First-principles data

We ran rev-vdW-DF2 on the band of the O-H stretch of OH bonded to Si (2 modes per cell) at the reacting site before the step O-H* + SiMe3(OEt) → O-SiMe2(OEt)* + CH4 on amorphous SiO<sub>2</sub> with 4.1 OH/nm² (1.5 nm² cell) (remark: one small patch, and a learned potential made the glass) and found that its average interatomic distance in the bonds that stretch is 0.970 Å.